Compound & Space group & Case & Functional & Result \\
\hline
Zr₂O & P4₂/mnm, tetragonal & (001) slab, 8.1 Å film & vdW-DF3-opt2 & near-Fermi-level density of states (DOS, window half-width ≈ 0.2 eV) 0.904 states/eV per atom \\
TaMo₃Se₇Cl & P1, triclinic & middle pair & r2SCAN+D3(BJ) & minimum Cl–Cl separation 4.572 Å \\